Simulation summary

ordered Mg₀.₅Cd₀.₂₅Zn₀.₂₅S [P-42m] by DFT (PBEsol) -> mean electron mass 0.20 electron masses